| compound | space group | case | functional | remark | conduction-band effective mass [m₀] |
|---|---|---|---|---|---|
| Na₆AsPS₈ | No. 6 | uniaxial strain ε = +2% along [001] | SG4 | doubtful | 1.84 |